DFT results

r2SCAN+U run on Ca3MnO4 (C2/m) finished: elastic constant C44 = 77.1 GPa, elastic constant C55 = 76.2 GPa, elastic constant C66 = 67.5 GPa, elastic constant C15 = 0.5 GPa, elastic constant C25 = 4.1 GPa, elastic constant C35 = -3.9 GPa
r2SCAN+rVV10 run on BiSb2 (Cm) finished: elastic constant C11 = 46.8 GPa, elastic constant C12 = 13.7 GPa, elastic constant C13 = 29.1 GPa, elastic constant C22 = 93.4 GPa, elastic constant C23 = 36.6 GPa, elastic constant C33 = 72.8 GPa